crystal & theory & ΔE vs. fluorite phase [meV atom⁻¹] \\
\hline
t-ZrO$_2$ & PBEsol & -20.78 \\